First-principles data

Crystal	Symmetry	Theory	Relative total energy (P42/mnm phase taken as zero) [meV/atom]
MgS	No. 186	PET-OMat-S+D3(BJ) (machine-learned potential)	-33.01